Simulation summary

near-interface oxygen vacancy in a-SiO₂/a-InGaZnO₄, 2.2 Å into the amorphous InGaZnO4 from interface 1, total charge +1, reaction: H in the O vacancy → the vacancy + H on a nearby anion by DFT-r2SCAN (remark: one path at one site in one model; may include a change elsewhere in the stack; not checked against measurements) → forward reaction barrier 1.48 eV
gas-phase dissociation StBu⁺ (rearranged) → tBu⁺ + S, parent molecule: tert-butanethiyl radical by ωB97M-V//ωB97X-D3(BJ) (remark: not checked against measurements) → dissociation energy at 0 K 3.29 eV
bare TiN(100), reaction [C4H9S]* + Ru(tmm)(CO)3 → [C4H9S]Ru(tmm)(CO)2* + CO (Ru(tmm)(CO)3 = tricarbonyl(trimethylenemethane)ruthenium) at a full inhibitor layer of butanethiol (bound by BuSH → C4H9S* + ½ H2; 5.6 per nm²), less one molecule per cell,, 1.78 nm² cell, gas at 10 Pa by transition-state theory on rev-vdW-DF2//r2SCAN+rVV10 (remark: not checked against measurements; from a constrained structure, not a true saddle; the final products' energy is unknown; the reference layer relaxed to a lower form; with estimated vibrations) → log10 of the net rate per site in s⁻¹ at 150 °C, ignoring competing reactions -39.0, log10 of the net rate per site in s⁻¹ at 250 °C, ignoring competing reactions -32.0, log10 of the net rate per site in s⁻¹ at 350 °C, ignoring competing reactions -27.2
bare Ru(0001) slab, tricarbonyl(trimethylenemethane)ruthenium adsorbed on a full inhibitor layer of HCOOH (bound by HCOOH → CHO2* + ½ H2; 7.6 per nm²), 1.57 nm² surface unit cell by transition-state theory on r2SCAN+rVV10 (remark: not checked against measurements; with estimated vibrations) → molecular desorption activation energy from the local Arrhenius slope at 250 °C 0.50 eV, log10(ν_des / s⁻¹) for desorption of the intact molecule at 250 °C 17.6, log10 k_des (k_des in s⁻¹) for desorption of the intact molecule at 150 °C 11.6, log10 k_des (k_des in s⁻¹) for desorption of the intact molecule at 250 °C 12.8
4H-SiC (space group P63mc), Rh on Si's site, on the hexagonal site of Si, net spin 2 μB at charge -1 and 3 μB at charge -2 by HISS (remark: such values missed their lab check) → PL band width W(0 K) for hole capture by the -2 state 0.40 eV
low-density amorphous InGaZnO₄ (5.24 g/cm³), O atom (bonded to 2 Ga and 1 Zn; 2.97 Å from the defect) at an O vacancy (charge +2; the missing O was bonded to 2 Ga and 2 Zn; nearest metals Zn at 1.8 Å, Zn at 2.5 Å, Ga at 2.5 Å, Ga at 2.6 Å and Zn at 3.5 Å) by LAK on r2SCAN geometries (remark: such values missed their lab check; a learned potential made the glass; includes a lasting rearrangement of the glass; the sign means little, as η is near 1) → oxygen-17 quadrupolar coupling C_Q -4.67 MHz
P21/c HfO₂ with 12.5% of the cations replaced by La and 12.5% by Ta, fully relaxed, single Hf₂₄La₄Ta₄O₆₄ SQS by r2SCAN+rVV10 → mean Born effective charge on La atoms 4.29 e, mean Born effective charge on Hf atoms 5.20 e, mean Born effective charge on Ta atoms 6.23 e, mean Born effective charge on O atoms -2.61 e
(1̄11)-oriented monoclinic HfO₂ after surface hydroxylation (2.3 × 10¹⁴ terminal and 2.3 × 10¹⁴ bridging OH groups/cm²), Zr atom (in Cl3Zr; bonded to 3 Cl, and to 3 O of the surface) of the adsorbed product of the step O-H* + ZrCl4 → O-ZrCl3* + HCl, adsorption density 0.76 nm⁻² by HSE06 ΔSCF on r2SCAN+rVV10 geometries (remark: its lab check passed, but had no case like this; its calibration, in a metal, may not carry over; the product may have lower forms; less sure for a transition metal in a compound) → EB(Zr 3d5/2) (adsorbate-free surface E_vac = 0, calibrated to one experimental line) 187.27 eV